First-principles data

According to r2SCAN, BaAcN4 [C2/m, monoclinic] has a spin polarisation of the current, negative for the minority spin of 0.00 %, a lowest plasma frequency of any direction of 1.71 eV, a highest plasma frequency of any direction of 3.19 eV, a resistivity times mean free path of 35.9 10⁻¹⁶ Ω m², a resistivity times mean free path, along the best axis of 21.1 10⁻¹⁶ Ω m² and a resistivity times mean free path, along the worst axis of 61.9 10⁻¹⁶ Ω m².

According to r2SCAN, RbHgZnF6 [F-43m, cubic] has a spin polarisation of the current, negative for the minority spin of -17 %, a lowest plasma frequency of any direction of 2.76 eV, a highest plasma frequency of any direction of 2.76 eV, a resistivity times mean free path of 26.3 10⁻¹⁶ Ω m², a resistivity times mean free path, along the best axis of 26.3 10⁻¹⁶ Ω m² and a resistivity times mean free path, along the worst axis of 26.3 10⁻¹⁶ Ω m².

According to r²SCAN+rVV10, BaBiO3 [Pm-3m, cubic] has a spin polarisation of the current, negative for the minority spin of 0.00 %, a root-mean-square Fermi velocity of 8.18 10⁵ m/s, a lowest plasma frequency of any direction of 4.09 eV, a resistivity times mean free path of 26.0 10⁻¹⁶ Ω m², a resistivity times mean free path, along the best axis of 26.0 10⁻¹⁶ Ω m² and a resistivity times mean free path, along the worst axis of 26.0 10⁻¹⁶ Ω m².

According to r2SCAN, Zr5Bi3S [P63/mcm, hexagonal] has a spin polarisation of the current, negative for the minority spin of 0.00 %, a lowest plasma frequency of any direction of 2.26 eV, a highest plasma frequency of any direction of 3.53 eV, a resistivity times mean free path of 26.2 10⁻¹⁶ Ω m², a resistivity times mean free path, along the best axis of 16.3 10⁻¹⁶ Ω m² and a resistivity times mean free path, along the worst axis of 37.6 10⁻¹⁶ Ω m².

At the r²SCAN+rVV10 level, Cu3In [I4/mmm, tetragonal] shows a spin polarisation of the current, negative for the minority spin of 0.00 %, a root-mean-square Fermi velocity of 13.20 10⁵ m/s, a lowest plasma frequency of any direction of 9.11 eV, a resistivity times mean free path of 7.6 10⁻¹⁶ Ω m², a resistivity times mean free path, along the best axis of 7.1 10⁻¹⁶ Ω m² and a resistivity times mean free path, along the worst axis of 7.8 10⁻¹⁶ Ω m².

According to r²SCAN+rVV10, Lu2PSe [P4/mmm, tetragonal] has a spin polarisation of the current, negative for the minority spin of 0.00 %, a root-mean-square Fermi velocity of 9.30 10⁵ m/s, a lowest plasma frequency of any direction of 5.30 eV, a resistivity times mean free path of 16.3 10⁻¹⁶ Ω m², a resistivity times mean free path, along the best axis of 16.1 10⁻¹⁶ Ω m² and a resistivity times mean free path, along the worst axis of 16.4 10⁻¹⁶ Ω m².

According to r2SCAN, TiAl3 [I4/mmm] has a spin polarisation of the current, negative for the minority spin of 0.00 %, a lowest plasma frequency of any direction of 2.26 eV, a highest plasma frequency of any direction of 3.77 eV, a resistivity times mean free path of 21.4 10⁻¹⁶ Ω m², a resistivity times mean free path, along the best axis of 17.0 10⁻¹⁶ Ω m² and a resistivity times mean free path, along the worst axis of 44.2 10⁻¹⁶ Ω m².

According to r²SCAN+rVV10, Lu3Se4 [I4/mmm, tetragonal] has a spin polarisation of the current, negative for the minority spin of 0.00 %, a root-mean-square Fermi velocity of 7.89 10⁵ m/s, a lowest plasma frequency of any direction of 3.29 eV, a resistivity times mean free path of 26.6 10⁻¹⁶ Ω m², a resistivity times mean free path, along the best axis of 24.3 10⁻¹⁶ Ω m² and a resistivity times mean free path, along the worst axis of 32.7 10⁻¹⁶ Ω m².